HSE06 hybrid DFT gives antimony(III) oxyfluoride [P2₁2₁2₁] a calculated minimum direct band gap of 4.85 eV.
r2SCAN meta-GGA predicts that In₆O₁₂Re [R3̄] has a formation enthalpy of -1.79 eV/atom.
r²SCAN+rVV10 predicts that CaINZn [Pbca] has a formation enthalpy of -0.97 eV/atom.
r2SCAN meta-GGA predicts that Li16Cu5Al11 [I-43m] has a width of the transparency window above the lowest plasmon of 0.00 eV, a hyperbolic window width ΔE of 0.00 eV, a chroma of 33, a lightness index L* of 64, a color coordinate a* of 28 and a CIELAB b* of -17.